crystal	symmetry	theory	result
C₁₂H₁₄N₄O₃	P1̄, no. 2	r²SCAN+rVV10	number of 2p electrons per nitrogen atom in filled states 3.2; centre of gravity of the occupied N 2p states with respect to the top of the valence band -4.21 eV
HfZr5Pd6	C2/m	r2SCAN meta-GGA	number of 5d electrons per hafnium atom in filled states 2.9; band center ε_5d − EF of occupied Hf states -3.00 eV; number of 4d electrons per zirconium atom in filled states 3.0; band center ε_4d − EF of occupied Zr states -2.11 eV; number of 4d electrons per palladium atom in filled states 9.2; band center ε_4d − EF of occupied Pd states -3.81 eV
HgInF	P4/nmm, no. 129	r2SCAN meta-GGA	number of 2p electrons per fluorine atom in filled states 5.5; band center ε_2p − EF of occupied F states -6.32 eV
Rb3WF6	P4/mnc	r²SCAN+U	number of 4p electrons per rubidium atom in filled states 6.0; centre of gravity of the occupied Rb 4p states with respect to the top of the valence band -10.84 eV; number of 5d electrons per tungsten atom in filled states 3.8; centre of gravity of the occupied W 5d states with respect to the top of the valence band -2.49 eV; number of 2p electrons per fluorine atom in filled states 5.7; centre of gravity of the occupied F 2p states with respect to the top of the valence band -4.89 eV
Ag(O2)F	Cmcm	r²SCAN+rVV10	number of 4d electrons per silver atom in filled states 9.8; centre of gravity of the occupied Ag 4d states with respect to the top of the valence band -1.57 eV; number of 2p electrons per oxygen atom in filled states 3.8; centre of gravity of the occupied O 2p states with respect to the top of the valence band -6.33 eV; number of 2p electrons per fluorine atom in filled states 5.7; centre of gravity of the occupied F 2p states with respect to the top of the valence band -3.58 eV
Mg₂In₆Ga	C2/m, no. 12	r2SCAN meta-GGA	number of 4p electrons per gallium atom in filled states 2.1; band center ε_4p − EF of occupied Ga states -3.28 eV
CaYCuSe₃	Cmcm, no. 63	r2SCAN meta-GGA	number of 4d electrons per yttrium atom in filled states 1.9; number of 3d electrons per copper atom in filled states 9.8; centre of gravity of the occupied Cu 3d states with respect to the top of the valence band -2.00 eV; number of 4p electrons per selenium atom in filled states 5.0; centre of gravity of the occupied Se 4p states with respect to the top of the valence band -2.89 eV
NaIn₃S₅	Pbam, no. 55	r2SCAN meta-GGA	number of 5s electrons per indium atom in filled states 0.9; centre of gravity of the occupied In 5s states with respect to the top of the valence band -5.53 eV; number of 5p electrons per indium atom in filled states 1.5; number of 3p electrons per sulfur atom in filled states 4.7; centre of gravity of the occupied S 3p states with respect to the top of the valence band -1.86 eV